Computed values

Task: estimate the vdW-DF-cx result for a (11-20)-oriented surface of BaPdNiGa in R3m (6.4 Å film).
Answer: density of states within about 0.2 eV of the Fermi level 0.546 states/eV per atom

Task: estimate the PBEsol result for the (100) surface of V2TaNb2C5 in C2/m (13.3 Å film).
Answer: density of states within about 0.2 eV of the Fermi level 0.403 states/eV per atom